DFT results

Compound & Space group & Functional & Calculated minimum direct band gap [eV] \\
\hline
Ge7SSe5Te & R3m, #160 & HSE06 & 0.916 \\